GGA-PBEsol predicts that Cd$_{5}$Se$_{4}$Te [#160] has an elastic modulus C$_{44}$ of 12.84 GPa, an isotropic Poisson ratio (VRH) of 0.364, a speed of sound (longitudinal, polycrystalline) of 3.475 km s⁻¹, a v$_{t}$ (polycrystal) of 1.607 km s⁻¹ and a θ$_{D}$ from elastic constants of 174.8 K. MACE-MPA-0 (machine-learned potential) gives WNi$_{4}$ intermetallic [#139] an elastic modulus C$_{44}$ of 135.2 GPa, an isotropic Poisson ratio (VRH) of 0.355, a speed of sound (longitudinal, polycrystalline) of 5.067 km s⁻¹, a v$_{t}$ (polycrystal) of 2.401 km s⁻¹ and a θ$_{D}$ from elastic constants of 352.4 K. MACE-MPA-0 (machine-learned potential) gives Hf$_{4}$InB$_{2}$P [#187] an elastic modulus C$_{44}$ of 85.15 GPa, an isotropic Poisson ratio (VRH) of 0.262, a speed of sound (longitudinal, polycrystalline) of 4.587 km s⁻¹, a v$_{t}$ (polycrystal) of 2.606 km s⁻¹ and a θ$_{D}$ from elastic constants of 331.2 K. PET-OMat-S (machine-learned potential) gives Ta$_{3}$ZrW$_{2}$C$_{3}$ (tantalum zirconium tungsten carbide) [#156] (remark: doubtful: the cell is unstable against strain in DFT) an elastic modulus C$_{44}$ of 83.72 GPa, an isotropic Poisson ratio (VRH) of 0.295, a speed of sound (longitudinal, polycrystalline) of 5.261 km s⁻¹, a v$_{t}$ (polycrystal) of 2.839 km s⁻¹ and a θ$_{D}$ from elastic constants of 392.0 K. MACE-MPA-0 (machine-learned potential) gives TiAuZn2 [P4/mmm] an elastic modulus C$_{44}$ of 73.96 GPa and an isotropic Poisson ratio (VRH) of 0.328. PET-OMat-S (machine-learned potential) predicts that YRh3Sn2 [P6mm] has an elastic modulus C$_{44}$ of 52.58 GPa, an isotropic Poisson ratio (VRH) of 0.282, a speed of sound (longitudinal, polycrystalline) of 4.828 km s⁻¹, a v$_{t}$ (polycrystal) of 2.659 km s⁻¹ and a θ$_{D}$ from elastic constants of 324.5 K. SevenNet-l3i5 (machine-learned potential) gives Ni$_{2}$CuAl intermetallic [#123] an elastic modulus C$_{44}$ of 90.71 GPa, an isotropic Poisson ratio (VRH) of 0.354, a speed of sound (longitudinal, polycrystalline) of 5.791 km s⁻¹, a v$_{t}$ (polycrystal) of 2.749 km s⁻¹ and a θ$_{D}$ from elastic constants of 408.2 K. MACE-MPA-0 (machine-learned potential) gives LiZn2AlSe4 [I-42m] an elastic modulus C$_{44}$ of 33.50 GPa, an isotropic Poisson ratio (VRH) of 0.292, a speed of sound (longitudinal, polycrystalline) of 4.332 km s⁻¹, a v$_{t}$ (polycrystal) of 2.346 km s⁻¹ and a θ$_{D}$ from elastic constants of 271.9 K. r²SCAN gives Y2CuAu [Fm-3m] an elastic modulus C$_{44}$ of 36.02 GPa, an isotropic Poisson ratio (VRH) of 0.321, a speed of sound (longitudinal, polycrystalline) of 4.008 km s⁻¹, a v$_{t}$ (polycrystal) of 2.058 km s⁻¹ and a θ$_{D}$ from elastic constants of 244.9 K. GGA-PBEsol gives Ga$_{3}$B$_{4}$P$_{7}$ [#160] an elastic modulus C$_{44}$ of 71.26 GPa, an isotropic Poisson ratio (VRH) of 0.220, a calculated Vickers hardness (empirical relation) of 12.06 GPa, a speed of sound (longitudinal, polycrystalline) of 7.737 km s⁻¹, a v$_{t}$ (polycrystal) of 4.635 km s⁻¹ and a θ$_{D}$ from elastic constants of 619.5 K. PET-MAD-S 1.6 (machine-learned potential) gives Sr$_{2}$YLaIr intermetallic [#123] an elastic modulus C$_{44}$ of 16.71 GPa, an isotropic Poisson ratio (VRH) of 0.314, a speed of sound (longitudinal, polycrystalline) of 3.215 km s⁻¹, a v$_{t}$ (polycrystal) of 1.673 km s⁻¹ and a θ$_{D}$ from elastic constants of 165.0 K. PET-OMAD-S (machine-learned potential) predicts that CaMg2Ag4 [I4/mmm] has an elastic modulus C$_{44}$ of 18.83 GPa, an isotropic Poisson ratio (VRH) of 0.320, a speed of sound (longitudinal, polycrystalline) of 3.858 km s⁻¹, a v$_{t}$ (polycrystal) of 1.985 km s⁻¹ and a θ$_{D}$ from elastic constants of 244.9 K. PET-OMat-S (machine-learned potential) gives Li$_{4}$AgI$_{5}$ (lithium silver iodide) [#160] an elastic modulus C$_{44}$ of 4.15 GPa, an isotropic Poisson ratio (VRH) of 0.370, a speed of sound (longitudinal, polycrystalline) of 2.443 km s⁻¹, a v$_{t}$ (polycrystal) of 1.108 km s⁻¹ and a θ$_{D}$ from elastic constants of 114.8 K. Experiment gives CuGaS2 (I-42d) a Debye temperature of 356 K (T to 0 K limit). r²SCAN predicts that chalcopyrite CuGaS$_{2}$ has an elastic modulus C$_{44}$ of 54.06 GPa, a highest Gamma-point phonon wavenumber of the calculated cell of 360.3 cm⁻¹, an isotropic Poisson ratio (VRH) of 0.304, a speed of sound (longitudinal, polycrystalline) of 5.571 km s⁻¹, a v$_{t}$ (polycrystal) of 2.958 km s⁻¹ and a θ$_{D}$ from elastic constants of 371.4 K. SevenNet-l3i5 (machine-learned potential) gives ZnVGe [P4/nmm] an elastic modulus C$_{44}$ of 18.93 GPa and an isotropic Poisson ratio (VRH) of 0.390. rVV10 gives HfPtTi$_{2}$S$_{8}$ (hafnium platinum titanium sulfide) [#156] an elastic modulus C$_{44}$ of 13.15 GPa and an isotropic Poisson ratio (VRH) of 0.238. SevenNet-l3i5 (machine-learned potential) predicts that In$_{2}$Al$_{3}$N$_{4}$Sb [#160] (remark: doubtful: it relaxed to a cell whose proportions differ from the given one's by over 8%) has an elastic modulus C$_{44}$ of 26.60 GPa, an isotropic Poisson ratio (VRH) of 0.327, a speed of sound (longitudinal, polycrystalline) of 5.258 km s⁻¹, a v$_{t}$ (polycrystal) of 2.664 km s⁻¹ and a θ$_{D}$ from elastic constants of 357.5 K. r²SCAN predicts that In4PAsN2 [P-42m] has an elastic modulus C$_{44}$ of 43.83 GPa, an isotropic Poisson ratio (VRH) of 0.323, a calculated Vickers hardness (empirical relation) of 5.443 GPa, a speed of sound (longitudinal, polycrystalline) of 4.824 km s⁻¹, a v$_{t}$ (polycrystal) of 2.467 km s⁻¹ and a θ$_{D}$ from elastic constants of 299.2 K. GGA-PBEsol predicts that Ta$_{2}$CrRu intermetallic [#225] has an elastic modulus C$_{44}$ of 85.94 GPa, an isotropic Poisson ratio (VRH) of 0.313, a speed of sound (longitudinal, polycrystalline) of 5.378 km s⁻¹, a v$_{t}$ (polycrystal) of 2.805 km s⁻¹ and a θ$_{D}$ from elastic constants of 379.7 K. PET-MAD-S 1.6 (machine-learned potential) predicts that Cd3Be3Se5Te [P3m1] has an elastic modulus C$_{44}$ of 18.71 GPa, an isotropic Poisson ratio (VRH) of 0.315, a speed of sound (longitudinal, polycrystalline) of 4.031 km s⁻¹, a v$_{t}$ (polycrystal) of 2.097 km s⁻¹ and a θ$_{D}$ from elastic constants of 243.1 K. PET-OMat-S (machine-learned potential) gives Sr$_{3}$Ag$_{2}$Cu$_{2}$P$_{4}$ (strontium silver copper phosphide) [#164] an elastic modulus C$_{44}$ of 19.36 GPa, an isotropic Poisson ratio (VRH) of 0.312, a speed of sound (longitudinal, polycrystalline) of 4.333 km s⁻¹, a v$_{t}$ (polycrystal) of 2.265 km s⁻¹ and a θ$_{D}$ from elastic constants of 269.7 K. SevenNet-0 (machine-learned potential) gives Ga$_{3}$AlP$_{2}$Sb$_{2}$ [#156] an elastic modulus C$_{44}$ of 13.64 GPa, an isotropic Poisson ratio (VRH) of 0.338, a calculated Vickers hardness (empirical relation) of 2.796 GPa, a speed of sound (longitudinal, polycrystalline) of 4.094 km s⁻¹, a v$_{t}$ (polycrystal) of 2.026 km s⁻¹ and a θ$_{D}$ from elastic constants of 231.8 K. GGA-PBEsol predicts that Mg6TiO8 [Fm-3m] has an elastic modulus C$_{44}$ of 120.0 GPa, an isotropic Poisson ratio (VRH) of 0.209, a speed of sound (longitudinal, polycrystalline) of 8.874 km s⁻¹, a v$_{t}$ (polycrystal) of 5.381 km s⁻¹ and a θ$_{D}$ from elastic constants of 822.4 K. PET-OMAD-S (machine-learned potential) predicts that ZrTa intermetallic [#129] has an elastic modulus C$_{44}$ of 29.95 GPa, an isotropic Poisson ratio (VRH) of 0.393, a speed of sound (longitudinal, polycrystalline) of 3.462 km s⁻¹, a v$_{t}$ (polycrystal) of 1.455 km s⁻¹ and a θ$_{D}$ from elastic constants of 181.0 K.